First-principles data

At the DFT (r2SCAN) level, the (011) surface plane of anticotunnite dimagnesium silicide shows a work function of 3.07 eV.
At the DFT (r2SCAN) level, the (111) surface plane of Ca2HfO4 (Pbam) shows a surface energy γ of 1.20 J/m^2.
According to DFT (r2SCAN), the (10-13) surface plane of Zr4Zn3 (P6/mmm) has a surface energy γ of 1.75 J/m^2.
According to DFT (r2SCAN), a neutral missing Zn atom in YPt2Zn3 (P6/mmm) (Zn-rich limit) has an energy of formation of 1.39 eV.
According to DFT (r2SCAN), Sc5Sn4 (Pnma) has a mean formation energy of a set of vacancies of 1.51 eV.
According to hybrid DFT (HSE06), Cu16Cd7CrSn8Te16S16 (Fmm2) has a calculated band gap of 0.57 eV.
At the r2SCAN+U level, Mg2Mo3O8 (P6_3mc) shows a G-modulus of 84 GPa and a Young modulus of 219 GPa.
According to r2SCAN+rVV10, the (011) surface plane of orthorhombic platinum monogermanide has a work function of 4.87 eV.